Formula	Symmetry	Case	Functional	Remark	Surface energy [J/m2]
KNbTe$_{2}$(0001) surface	No. 157	-	r2SCAN+rVV10	may be polar	0.5
K$_{2}$Hg(11-21) surface	No. 194	-	r2SCAN+rVV10	-	0.1
Sc$_{2}$NiGe$_{6}$(130) surface	No. 65	no spin	r²SCAN	-	1.1
ScTiNiSi$_{2}$(121) surface	No. 59	no spin	r²SCAN	-	1.7
Re2Al	I4/mmm	(110) surface	r²SCAN	-	2.8
Y3CuSnS7	P63	(10-11) surface	r²SCAN	may be polar	0.7
Ir$_{3}$CuBe$_{4}$(310) surface	No. 229	-	r²SCAN	-	2.6
Ta$_{3}$Ru$_{8}$Al$_{3}$Sn$_{2}$(110) surface	No. 221	-	r²SCAN	-	2.4
Rb$_{2}$Si$_{4}$O$_{9}$(11-22) surface	No. 176	-	r²SCAN	perhaps lowered by a distortion	1.4
Y$_{3}$Sc$_{7}$O$_{14}$(013) surface	No. 38	-	r²SCAN	-	1.2
LaNi$_{2}$Al$_{3}$(310) surface	No. 63	no spin	r²SCAN	-	1.6
NaSrScMoO$_{6}$(100) surface	No. 7	-	r²SCAN	-	1.2
ordered Mg$_{0.4}$Cd$_{0.6}$Te$_{0.2}$S$_{0.8}$(100) surface	No. 119	-	r2SCAN+rVV10	-	0.6
BaCaSb(001) surface	No. 139	-	r2SCAN+rVV10	-	0.4
BaPbSe$_{2}$(111) surface	No. 15	-	r²SCAN	-	0.3
breithauptite (NiSb)	P63/mmc	(10-12) surface, no spin	PBEsol	-	1.1
Er$_{2}$Pt$_{9}$Ga$_{3}$(101) surface	No. 63	-	r²SCAN	-	1.6
CaO$_{3}$(110) surface	No. 113	-	r2SCAN+rVV10	may be polar	1.2
1T-NbTe$_{2}$(0001) surface	-	-	r2SCAN+rVV10	-	0.2
Sc$_{3}$Ti$_{2}$Ge$_{3}$(100) surface	No. 62	-	r²SCAN	-	1.5
BaMn$_{2}$Bi$_{2}$(01-11) surface	No. 164	-	r2SCAN+rVV10	-	0.5
ordered Ta$_{0.75}$Nb$_{0.25}$Re(104) surface	No. 139	-	r²SCAN	-	3.6
CrB$_{2}$O$_{6}$(111) surface	No. 121	no spin	r2SCAN+rVV10	may be polar	0.3
Zn$_{12}$AuHf$_{11}$O$_{36}$(1-21) surface	No. 1	-	r²SCAN	-	1.3